Calculated properties

Formula & Symmetry & System & Theory & Remark & Result \\
\hline
an adlayer of SiCl on Ni-terminated δ-Ni2Si(100) (axes b < a < c) & - & 1.05 nm² cell & rev-vdW-DF2 & lies above a mixture of thinner and denser layers in rev-vdW-DF2 & work function Φ at 2.9 nm⁻² 5.47 eV; average Bader charge per adsorbate at a coverage of 2.9 nm⁻² 0.22 e; work function Φ at 3.8 nm⁻² 5.46 eV; average Bader charge per adsorbate at a coverage of 3.8 nm⁻² 0.27 e \\
cobalt disilicide & Fm-3m, #225 & freestanding (111) thin film (t = 1.53 nm), 15-atomic-layer slab, Si-terminated on both sides, unrelaxed spacing of 0.77 Å to the subsurface Co layer & r²SCAN & this method missed its lab check on elements' work functions & workfunction ϕ 5.23 eV \\
AlCl adsorbed on Al/Rh-terminated RhAl(110) & - & lateral cell area: 1.01 nm² & rev-vdW-DF2 & - & work function Φ at 1.0 nm⁻² 5.36 eV; average Bader charge per adsorbate at a coverage of 1.0 nm⁻² 0.92 e; work function Φ at 3.0 nm⁻² 5.72 eV; average Bader charge per adsorbate at a coverage of 3.0 nm⁻² 0.93 e; work function Φ at 4.0 nm⁻² 5.75 eV; average Bader charge per adsorbate at a coverage of 4.0 nm⁻² 0.96 e \\
rhodium (211) substrate carrying an adsorbed layer of atomic aluminum & - & lateral cell area: 1.07 nm² & rev-vdW-DF2 & lies above a mixture of thinner and denser layers in rev-vdW-DF2 & work function Φ at 9.4 nm⁻² 4.46 eV; average Bader charge per adsorbate at a coverage of 9.4 nm⁻² 1.20 e; work function Φ at 12.2 nm⁻² 4.36 eV; average Bader charge per adsorbate at a coverage of 12.2 nm⁻² 1.13 e; work function Φ at 13.1 nm⁻² 4.51 eV; average Bader charge per adsorbate at a coverage of 13.1 nm⁻² 1.07 e \\
palladium silicide & P-62m, #189 & freestanding (0001) thin film (t = 0.19 nm), 1 atomic layer, both faces Pd/Si-terminated and cut 1.75 Å above the next Pd/Si layer & PBEsol on rescaled r²SCAN geometries & this method missed its lab check on elements' work functions; may not be converged in k-points & workfunction ϕ 4.88 eV \\
cobalt & P6$_3$/mmc, #194 & freestanding (10-10) thin film (t = 1.06 nm), 10 atomic layers, Co termination top and bottom, bulk-truncated d$_{12}$ = 0.71 Å & r²SCAN on rescaled PBEsol geometries & this method missed its lab check on elements' work functions & workfunction ϕ 4.74 eV \\
layer of surface-bound CH on a (110) slab of tetragonal MoSi$_2$ terminated by both Mo and Si atoms & - & lateral cell area: 1.25 nm² & rev-vdW-DF2 & the surface itself rearranges & work function Φ at 8.8 nm⁻² 3.92 eV; average Bader charge per adsorbate at a coverage of 8.8 nm⁻² -1.48 e \\
W adatom overlayer on Si-terminated WSi$_2$(112) (tetragonal phase) & - & lateral cell area: 1.24 nm² & rev-vdW-DF2 & the surface itself rearranges; at best metastable in rev-vdW-DF2; lies above a mixture of thinner and denser layers in rev-vdW-DF2 & work function Φ at 6.4 nm⁻² 4.51 eV; average Bader charge per adsorbate at a coverage of 6.4 nm⁻² 0.04 e \\
Ni grown pseudomorphically on Ru(0001) & - & 1 atomic layer & r²SCAN+rVV10 & - & vacuum level relative to the Fermi level 4.52 eV; minimum first-layer–substrate Ru distance 2.53 angstrom; average Bader charge of the first-layer atoms 0.00 e; size of the outermost atomic layer's Hirshfeld spin moment, per atom 0.85 μ_B; d-band center of the topmost atomic layer (E$_F$ = 0) -1.72 eV \\
Br-covered Ag(100) at a coverage of 12.0 Br atoms/nm², starting from the clean surface & - & A = 1.33 nm² per surface cell & r²SCAN+rVV10 & a rebuilt layer, which a real surface needn't reach; this method missed its lab check on level shifts & vacuum level relative to the Fermi level 5.59 eV; Φ(modified) − Φ(unmodified) 1.32 eV \\
an adlayer of atomic Mo on Mo(111) & - & 1.2 nm² cell & rev-vdW-DF2 & lies above a mixture of thinner and denser layers in rev-vdW-DF2 & work function Φ at 11.6 nm⁻² 4.24 eV; average Bader charge per adsorbate at a coverage of 11.6 nm⁻² -0.12 e; work function Φ at 13.3 nm⁻² 4.24 eV; average Bader charge per adsorbate at a coverage of 13.3 nm⁻² -0.09 e \\
aluminum & Fm-3m, #225 & freestanding (111) thin film (t = 0.69 nm), 3 atomic planes, ordered array of 7.3 Cl adatoms per nm² on the upper surface & RPBE on rescaled r²SCAN geometries & this method missed its lab check on elements' work functions; partly reconstructed from the ideal cut & electron work function W, mean of the top and bottom sides 4.35 eV \\
iridium & Fm-3m, #225 & freestanding (100) thin film (t = 1.16 nm), 6 atomic planes, ordered array of 6.7 O adatoms per nm² on the upper surface & RPBE on rescaled r²SCAN geometries & this method missed its lab check on elements' work functions & electron work function W, mean of the top and bottom sides 5.73 eV \\
AlCl-covered W(110) & - & lateral cell area: 1.14 nm² & rev-vdW-DF2 & lies above a mixture of thinner and denser layers in rev-vdW-DF2 & work function Φ at 3.5 nm⁻² 5.41 eV; average Bader charge per adsorbate at a coverage of 3.5 nm⁻² 0.55 e; work function Φ at 5.3 nm⁻² 5.75 eV; average Bader charge per adsorbate at a coverage of 5.3 nm⁻² 0.54 e; work function Φ at 11.4 nm⁻² 5.02 eV; average Bader charge per adsorbate at a coverage of 11.4 nm⁻² 0.52 e \\
pseudomorphic Zn on Ta(110) & - & 2 monolayers & r²SCAN+rVV10 & - & vacuum level relative to the Fermi level 4.67 eV; minimum first-layer–substrate Ta distance 2.73 angstrom; average Bader charge of the first-layer atoms -0.23 e; size of the outermost atomic layer's Hirshfeld spin moment, per atom 0.00 μ_B \\
single Rh adatom on free-standing pristine graphene under 4% biaxial tensile strain & - & adsorption geometry, 72-atom sheet under periodic boundary conditions & r²SCAN+rVV10 & - & WF, atom side 4.22 eV \\